Calculated properties

## reaction MoO2Br2* + Si* → MoO2Br* + SiBr* on Si-terminated tetragonal MoSi2(112) precovered with 12.1 O per nm², 1.24 nm² of surface per periodic cell
optB88-vdW//rev-vdW-DF2 results
remark: the same calculation in rev-vdW-DF2 missed its lab check on clean surfaces' barriers; the surface itself rearranges; the layer has a lower arrangement that the search missed; the barrier may be too high, as the path starts above the reactants' lowest state; the saddle has no imaginary mode on a rigid slab; the layer rearranges into a higher form than its reference, and a lower one may exist; may include a further rebuilding of the surface
reverse reaction barrier with respect to separately adsorbed products: 3.28 eV

## V_N near the interface of SiO2 and Si3N4, with SiO2 on top, site in the amorphous Si3N4 film, 3.1 Å off interface 1, CN = 3 (Si)
DFT-r2SCAN results
remark: one site in one model; the same calculation in HSE06 missed its lab check
(+1/0) charge transition level above the a-Si3N4 VBM: 1.19 eV
(0/-1) charge transition level above the a-Si3N4 VBM: 2.03 eV

## bare, unpassivated amorphous InGaZnO4, surface Ga atom (bonded to 4 O, and to N of the adsorbate; 2.0 Å below the adsorbate-free surface's top heavy atom) beside intact adsorbed In(NMe2)3, surface concentration Γ = 0.86 nm⁻²
r2SCAN+rVV10 results
remark: one small patch, and a learned potential made the glass
shortest Ga-O bond distance: 1.83 Å
longest Ga–O bond length: 2.03 Å
Ga–N bond length to the adsorbate: 2.12 Å

## bare Si(100), with buckled dimers (p(2×2)), C atom (bonded to 3 H and Ga; one of 3 alike) of intact adsorbed GaMe3, coverage 0.85 per nm²
PBEsol ΔSCF on r2SCAN+rVV10 geometries results
remark: its lab check passed, but had no case like this; at best metastable, as a reacted form is lower
C 1s BE (vs. E_vac of the adsorbate-free surface, one-point calibration to experiment): 287.44 eV

## oxygen interstitial in a-In2O3, at a site where it rests at charge 0 as a peroxide ion, with O bonded to In at 2.15 Å, In at 2.40 Å, and O bonded to In at 2.20 Å, In at 2.23 Å, In at 2.26 Å, Fermi level at the conduction band minimum, against ½O2
DFT-HSE06 results
remark: a learned potential made the glass; not checked against measurements, and a related check on crystals missed; a single hole may be bound too weakly; one site in one model
E_form, charge state -1: 1.12 eV

## beta-Si3N4 [P63/m, #176], H_{i}–Vac_{N} complex, charge -3, spin 1/2, on the N site with 3 Si at a mean 1.74 Å, about Cs symmetry, nucleus: Si with 1 H at 1.57 Å, 3 N at 1.96 to 2.06 Å and 2 Si at 2.38 Å, with the most spin
PBEsol on HSE06 geometries results
integrated spin magnetization in the atom's Voronoi volume: 0.183 electrons

## hydroxylated α-Al2O3(0001), with 15.3 bridging OH per nm², band of the C-C stretch of CH bonded to two C and Hf (mixed with the bend of CH bonded to two C and Hf; the 2nd highest in wavenumber of 4 such; 2 modes per cell) at the reacting site after the step O-H* + Hf(MeCp)2Me(OMe) → O-Hf(MeCp)2(OMe)* + CH4, 1.4 nm² cell
rev-vdW-DF2 results
remark: such values missed their lab check in r2SCAN+rVV10; the product may have lower forms
intensity-weighted mean harmonic frequency: 1374 1/cm

## CHCNCH* fragmentation step giving CHNC* + CH* on an Ru(10-11) slab
harmonic transition-state theory on rev-vdW-DF2 results
remark: this method missed its lab check on barriers
log₁₀ of the forward rate constant kf (s⁻¹) at 200 °C: 6.1
log₁₀ of the forward rate constant kf (s⁻¹) at 300 °C: 7.4
log₁₀ of the forward rate constant kf (s⁻¹) at 400 °C: 8.2
300 °C reverse rate constant per site at unit coverages, log10(k/s⁻¹): -1.3

## dissociation of adsorbed C2H6 into 2 adsorbed CH3 on the Al-terminated Al3Ti(110) surface
rev-vdW-DF2 results
remark: not checked against measurements
surface reaction energy ΔE, each adsorbate in its own cell: 0.53 eV

## polar orthorhombic Hf0.5Zr0.5O2 whose cation sites are 6.25% Al and 6.25% Gd, with 3.12% of the O sites vacant to compensate, fully relaxed, one Hf14Zr14Al2Gd2O62 special quasirandom structure (SQS), single-domain, x_1 along the long axis and x_3 along P, with P referenced to fluorite
DFT-PBEsol results
remark: not checked against measurements
elastic constant C44: 57 GPa
elastic constant C55: 52 GPa
elastic constant C66: 93 GPa

## gaseous Ta(O)H, name: hydridooxotantalum
binary-encounter-Bethe (BEB) theory on Hartree-Fock orbitals with an ωB97M-V threshold results
remark: not checked against measurements; Hartree-Fock's electronic state may differ from DFT's; a ground state's spin is unsure
electron-impact total ionization cross section (TICS) at 50 eV: 6.67 Å²
electron-impact total ionization cross section (TICS) at 70 eV: 6.91 Å²
electron-impact total ionization cross section (TICS) at 100 eV: 6.67 Å²
electron-impact total ionization cross section (TICS) at 200 eV: 5.32 Å²
electron-impact total ionization cross section (TICS) at 500 eV: 3.16 Å²
electron-impact total ionization cross section (TICS) at 1000 eV: 1.93 Å²

## amorphous In-Ga oxide (In:Ga = 2:1), hydroxyl's O at interstitial H (charge -1; with two electrons trapped on metals)
HSE06 ΔSCF on r2SCAN geometries results
remark: a learned potential made the glass; some sites may ionize in a larger cell; some sites aren't minima in HSE06; some sites include a lasting rearrangement of the glass; most sites are probably less stable than at charge +1
1σ spread of the O 1s core-level binding-energy shift over 8 sites: 0.76 eV